Simulation summary

an isolated neutral Ar–Co atom pair (lowest electronic state found) was studied in scalar-relativistic r2SCAN, where its energy of the next electron configuration found above the lowest (2.4 Å apart) equals 0.06 eV, its energy of the next electron configuration found above the lowest (2.6 Å apart) equals 0.05 eV and its energy of the next electron configuration found above the lowest (2.8 Å apart) equals 0.05 eV.
an isolated neutral Sc–Hg atom pair (lowest electronic state found) was studied in scalar-relativistic r2SCAN, where its energy of the next electron configuration found above the lowest (0.8 Å apart) equals 0.18 eV, its energy of the next electron configuration found above the lowest (0.9 Å apart) equals 0.56 eV, its energy of the next electron configuration found above the lowest (1.2 Å apart) equals 0.36 eV, its energy of the next electron configuration found above the lowest (1.3 Å apart) equals 0.34 eV, its energy of the next electron configuration found above the lowest (1.4 Å apart) equals 0.32 eV and its energy of the next electron configuration found above the lowest (1.5 Å apart) equals 0.04 eV.
Within scalar-relativistic r2SCAN, an isolated neutral Cr–Bi atom pair (lowest electronic state found) is found to have an energy of the next electron configuration found above the lowest (0.3 Å apart) of 0.27 eV, an energy of the next electron configuration found above the lowest (0.35 Å apart) of 0.49 eV, an energy of the next electron configuration found above the lowest (0.8 Å apart) of 0.45 eV, an energy of the next electron configuration found above the lowest (0.9 Å apart) of 0.68 eV, an energy of the next electron configuration found above the lowest (1 Å apart) of 0.65 eV and an energy of the next electron configuration found above the lowest (1.1 Å apart) of 0.39 eV.
Within scalar-relativistic r2SCAN, an isolated neutral P–I atom pair (lowest electronic state found) is found to have an energy of the next electron configuration found above the lowest (0.7 Å apart) of 0.04 eV, an energy of the next electron configuration found above the lowest (0.8 Å apart) of 0.37 eV and an energy of the next electron configuration found above the lowest (0.9 Å apart) of 0.85 eV.
Within scalar-relativistic r2SCAN, an isolated neutral As–Cd atom pair (lowest electronic state found) is found to have an energy of the next electron configuration found above the lowest (2 Å apart) of 0.56 eV, an energy of the next electron configuration found above the lowest (2.2 Å apart) of 0.10 eV, an energy of the next electron configuration found above the lowest (2.4 Å apart) of 0.28 eV and an energy of the next electron configuration found above the lowest (2.6 Å apart) of 0.60 eV.
Within scalar-relativistic r2SCAN, an isolated neutral Ar–Tc atom pair (lowest electronic state found) is found to have an energy of the next electron configuration found above the lowest (0.25 Å apart) of 0.42 eV, an energy of the next electron configuration found above the lowest (0.35 Å apart) of 0.24 eV, an energy of the next electron configuration found above the lowest (0.4 Å apart) of 0.07 eV, an energy of the next electron configuration found above the lowest (0.45 Å apart) of 0.41 eV, an energy of the next electron configuration found above the lowest (0.5 Å apart) of 0.04 eV and an energy of the next electron configuration found above the lowest (0.8 Å apart) of 0.44 eV.
an isolated pair of neutral Sr and Xe atoms (lowest electronic state found) was studied in scalar-relativistic r2SCAN, where its energy of the next electron configuration found above the lowest (1.2 Å apart) equals 0.50 eV, its energy of the next electron configuration found above the lowest (1.3 Å apart) equals 0.27 eV, its energy of the next electron configuration found above the lowest (1.4 Å apart) equals 0.21 eV, its energy of the next electron configuration found above the lowest (1.5 Å apart) equals 0.38 eV, its energy of the next electron configuration found above the lowest (1.6 Å apart) equals 0.11 eV and its energy of the next electron configuration found above the lowest (1.8 Å apart) equals 0.73 eV.
an isolated neutral Si–Cr atom pair (lowest electronic state found) was studied in scalar-relativistic r2SCAN, where its energy of the next electron configuration found above the lowest (1.1 Å apart) equals 0.07 eV, its energy of the next electron configuration found above the lowest (1.2 Å apart) equals 0.32 eV, its energy of the next electron configuration found above the lowest (1.8 Å apart) equals 0.85 eV and its energy of the next electron configuration found above the lowest (2 Å apart) equals 0.31 eV.
Within scalar-relativistic r2SCAN, an isolated pair of neutral Ti and Xe atoms (lowest electronic state found) is found to have an energy of the next electron configuration found above the lowest (2.4 Å apart) of 0.23 eV, an energy of the next electron configuration found above the lowest (2.6 Å apart) of 0.19 eV, an energy of the next electron configuration found above the lowest (2.8 Å apart) of 0.15 eV and an energy of the next electron configuration found above the lowest (3 Å apart) of 0.11 eV.
Within scalar-relativistic r2SCAN, an isolated neutral Mg–Ag atom pair (lowest electronic state found) is found to have an energy of the next electron configuration found above the lowest (1 Å apart) of 0.33 eV, an energy of the next electron configuration found above the lowest (1.1 Å apart) of 0.02 eV, an energy of the next electron configuration found above the lowest (1.2 Å apart) of 0.30 eV, an energy of the next electron configuration found above the lowest (1.3 Å apart) of 0.53 eV, an energy of the next electron configuration found above the lowest (1.4 Å apart) of 0.71 eV and an energy of the next electron configuration found above the lowest (1.5 Å apart) of 0.86 eV.
an isolated neutral V–Co atom pair (lowest electronic state found) was studied in scalar-relativistic r2SCAN, where its energy of the next electron configuration found above the lowest (0.2 Å apart) equals 0.10 eV, its energy of the next electron configuration found above the lowest (0.25 Å apart) equals 0.64 eV, its energy of the next electron configuration found above the lowest (0.3 Å apart) equals 0.81 eV, its energy of the next electron configuration found above the lowest (0.45 Å apart) equals 0.26 eV, its energy of the next electron configuration found above the lowest (0.7 Å apart) equals 0.88 eV and its energy of the next electron configuration found above the lowest (0.8 Å apart) equals 0.26 eV.
Within scalar-relativistic r2SCAN, an isolated pair of neutral Te and Au atoms (lowest electronic state found) is found to have an energy of the next electron configuration found above the lowest (0.4 Å apart) of 0.57 eV, an energy of the next electron configuration found above the lowest (0.5 Å apart) of 0.58 eV, an energy of the next electron configuration found above the lowest (0.6 Å apart) of 0.14 eV, an energy of the next electron configuration found above the lowest (0.8 Å apart) of 0.10 eV, an energy of the next electron configuration found above the lowest (0.9 Å apart) of 0.57 eV and an energy of the next electron configuration found above the lowest (1.2 Å apart) of 0.75 eV.
an isolated pair of neutral N and O atoms (lowest electronic state found) was studied in scalar-relativistic r2SCAN, where its energy of the next electron configuration found above the lowest (0.7 Å apart) equals 0.20 eV.
Within scalar-relativistic r2SCAN, an isolated neutral Na–Os atom pair (lowest electronic state found) is found to have an energy of the next electron configuration found above the lowest (0.8 Å apart) of 0.06 eV, an energy of the next electron configuration found above the lowest (0.9 Å apart) of 0.14 eV, an energy of the next electron configuration found above the lowest (1 Å apart) of 0.08 eV, an energy of the next electron configuration found above the lowest (1.2 Å apart) of 0.33 eV, an energy of the next electron configuration found above the lowest (1.3 Å apart) of 0.44 eV and an energy of the next electron configuration found above the lowest (1.5 Å apart) of 0.87 eV.
an isolated pair of neutral Se and W atoms (lowest electronic state found) was studied in scalar-relativistic r2SCAN, where its energy of the next electron configuration found above the lowest (1.4 Å apart) equals 0.86 eV, its energy of the next electron configuration found above the lowest (1.5 Å apart) equals 0.85 eV, its energy of the next electron configuration found above the lowest (1.6 Å apart) equals 0.86 eV, its energy of the next electron configuration found above the lowest (1.8 Å apart) equals 0.48 eV, its energy of the next electron configuration found above the lowest (2 Å apart) equals 0.02 eV and its energy of the next electron configuration found above the lowest (2.2 Å apart) equals 0.42 eV.
an isolated neutral O–Sr atom pair (lowest electronic state found) was studied in scalar-relativistic r2SCAN, where its energy of the next electron configuration found above the lowest (0.2 Å apart) equals 0.14 eV, its energy of the next electron configuration found above the lowest (0.25 Å apart) equals 0.78 eV, its energy of the next electron configuration found above the lowest (0.35 Å apart) equals 0.40 eV, its energy of the next electron configuration found above the lowest (0.4 Å apart) equals 0.04 eV, its energy of the next electron configuration found above the lowest (0.45 Å apart) equals 0.02 eV and its energy of the next electron configuration found above the lowest (0.5 Å apart) equals 0.04 eV.
an isolated neutral Na–Nb atom pair (lowest electronic state found) was studied in scalar-relativistic r2SCAN, where its energy of the next electron configuration found above the lowest (0.2 Å apart) equals 0.01 eV, its energy of the next electron configuration found above the lowest (0.25 Å apart) equals 0.57 eV, its energy of the next electron configuration found above the lowest (0.4 Å apart) equals 0.88 eV, its energy of the next electron configuration found above the lowest (0.45 Å apart) equals 0.37 eV, its energy of the next electron configuration found above the lowest (0.5 Å apart) equals 0.05 eV and its energy of the next electron configuration found above the lowest (0.6 Å apart) equals 0.56 eV.
Within scalar-relativistic r2SCAN, an isolated pair of neutral Br and Te atoms (lowest electronic state found) is found to have an energy of the next electron configuration found above the lowest (0.3 Å apart) of 0.52 eV, an energy of the next electron configuration found above the lowest (0.35 Å apart) of 0.82 eV, an energy of the next electron configuration found above the lowest (0.4 Å apart) of 0.56 eV, an energy of the next electron configuration found above the lowest (0.5 Å apart) of 0.57 eV, an energy of the next electron configuration found above the lowest (0.6 Å apart) of 0.35 eV and an energy of the next electron configuration found above the lowest (0.7 Å apart) of 0.13 eV.
an isolated neutral Mg–In atom pair (lowest electronic state found) was studied in scalar-relativistic r2SCAN, where its energy of the next electron configuration found above the lowest (0.8 Å apart) equals 0.36 eV, its energy of the next electron configuration found above the lowest (0.9 Å apart) equals 0.35 eV, its energy of the next electron configuration found above the lowest (1 Å apart) equals 0.89 eV, its energy of the next electron configuration found above the lowest (1.4 Å apart) equals 1 eV, its energy of the next electron configuration found above the lowest (1.5 Å apart) equals 0.84 eV and its energy of the next electron configuration found above the lowest (1.6 Å apart) equals 0.67 eV.
Within scalar-relativistic r2SCAN, an isolated neutral Li–S atom pair (lowest electronic state found) is found to have an energy of the next electron configuration found above the lowest (1.5 Å apart) of 0.62 eV and an energy of the next electron configuration found above the lowest (1.6 Å apart) of 0.22 eV.
Within scalar-relativistic r2SCAN, an isolated neutral Ne–Bi atom pair (lowest electronic state found) is found to have an energy of the next electron configuration found above the lowest (0.4 Å apart) of 0.77 eV, an energy of the next electron configuration found above the lowest (1.6 Å apart) of 0.91 eV, an energy of the next electron configuration found above the lowest (1.8 Å apart) of 0.47 eV, an energy of the next electron configuration found above the lowest (2 Å apart) of 0.08 eV, an energy of the next electron configuration found above the lowest (2.2 Å apart) of 0.58 eV and an energy of the next electron configuration found above the lowest (2.4 Å apart) of 0.95 eV.
an isolated neutral Xe–Re atom pair (lowest electronic state found) was studied in scalar-relativistic r2SCAN, where its energy of the next electron configuration found above the lowest (2.6 Å apart) equals 0.61 eV, its energy of the next electron configuration found above the lowest (2.8 Å apart) equals 0.72 eV, its energy of the next electron configuration found above the lowest (3 Å apart) equals 0.83 eV and its energy of the next electron configuration found above the lowest (3.25 Å apart) equals 0.95 eV.
an isolated neutral Se–Rh atom pair (lowest electronic state found) was studied in scalar-relativistic r2SCAN, where its energy of the next electron configuration found above the lowest (0.3 Å apart) equals 0.77 eV, its energy of the next electron configuration found above the lowest (0.5 Å apart) equals 0.43 eV, its energy of the next electron configuration found above the lowest (0.8 Å apart) equals 0.38 eV, its energy of the next electron configuration found above the lowest (0.9 Å apart) equals 0.49 eV, its energy of the next electron configuration found above the lowest (1 Å apart) equals 0.22 eV and its energy of the next electron configuration found above the lowest (1.1 Å apart) equals 0.98 eV.
Within scalar-relativistic r2SCAN, an isolated neutral Ne–Ta atom pair (lowest electronic state found) is found to have an energy of the next electron configuration found above the lowest (2.8 Å apart) of 0.10 eV and an energy of the next electron configuration found above the lowest (3 Å apart) of 0.06 eV.
an isolated neutral Rb–Sr atom pair (lowest electronic state found) was studied in scalar-relativistic r2SCAN, where its energy of the next electron configuration found above the lowest (2.8 Å apart) equals 0.31 eV, its energy of the next electron configuration found above the lowest (3 Å apart) equals 0.22 eV, its energy of the next electron configuration found above the lowest (3.25 Å apart) equals 0.06 eV, its energy of the next electron configuration found above the lowest (3.5 Å apart) equals 0.12 eV, its energy of the next electron configuration found above the lowest (3.75 Å apart) equals 0.29 eV and its energy of the next electron configuration found above the lowest (4 Å apart) equals 0.44 eV.
Within scalar-relativistic r2SCAN, an isolated neutral Rh–La atom pair (lowest electronic state found) is found to have an energy of the next electron configuration found above the lowest (0.45 Å apart) of 0.66 eV, an energy of the next electron configuration found above the lowest (0.5 Å apart) of 0.51 eV, an energy of the next electron configuration found above the lowest (0.6 Å apart) of 0.80 eV, an energy of the next electron configuration found above the lowest (0.7 Å apart) of 0.36 eV, an energy of the next electron configuration found above the lowest (0.8 Å apart) of 0.01 eV and an energy of the next electron configuration found above the lowest (0.9 Å apart) of 0.83 eV.
an isolated pair of neutral Ga and Y atoms (lowest electronic state found) was studied in scalar-relativistic r2SCAN, where its energy of the next electron configuration found above the lowest (0.4 Å apart) equals 0.44 eV, its energy of the next electron configuration found above the lowest (0.7 Å apart) equals 0.79 eV, its energy of the next electron configuration found above the lowest (0.8 Å apart) equals 0.34 eV, its energy of the next electron configuration found above the lowest (0.9 Å apart) equals 0.01 eV, its energy of the next electron configuration found above the lowest (1 Å apart) equals 0.19 eV and its energy of the next electron configuration found above the lowest (1.1 Å apart) equals 0.50 eV.
Within scalar-relativistic r2SCAN, an isolated neutral Sb–Pt atom pair (lowest electronic state found) is found to have an energy of the next electron configuration found above the lowest (2.2 Å apart) of 0.92 eV.
an isolated neutral Be–V atom pair (lowest electronic state found) was studied in scalar-relativistic r2SCAN, where its energy of the next electron configuration found above the lowest (1.2 Å apart) equals 0.52 eV, its energy of the next electron configuration found above the lowest (1.3 Å apart) equals 0.03 eV, its energy of the next electron configuration found above the lowest (1.4 Å apart) equals 0.04 eV, its energy of the next electron configuration found above the lowest (1.5 Å apart) equals 0.05 eV, its energy of the next electron configuration found above the lowest (1.6 Å apart) equals 0.21 eV and its energy of the next electron configuration found above the lowest (1.8 Å apart) equals 0.12 eV.
an isolated neutral Mo–I atom pair (lowest electronic state found) was studied in scalar-relativistic r2SCAN, where its energy of the next electron configuration found above the lowest (0.4 Å apart) equals 0.15 eV, its energy of the next electron configuration found above the lowest (0.5 Å apart) equals 0.20 eV, its energy of the next electron configuration found above the lowest (0.6 Å apart) equals 0.73 eV, its energy of the next electron configuration found above the lowest (0.8 Å apart) equals 0.59 eV, its energy of the next electron configuration found above the lowest (1.2 Å apart) equals 0.17 eV and its energy of the next electron configuration found above the lowest (1.3 Å apart) equals 0.25 eV.
Within scalar-relativistic r2SCAN, an isolated neutral Cl–Fe atom pair (lowest electronic state found) is found to have an energy of the next electron configuration found above the lowest (1.6 Å apart) of 0.65 eV and an energy of the next electron configuration found above the lowest (1.8 Å apart) of 0.46 eV.
an isolated pair of neutral Pd and Re atoms (lowest electronic state found) was studied in scalar-relativistic r2SCAN, where its energy of the next electron configuration found above the lowest (1.6 Å apart) equals 0.01 eV and its energy of the next electron configuration found above the lowest (1.8 Å apart) equals 0.74 eV.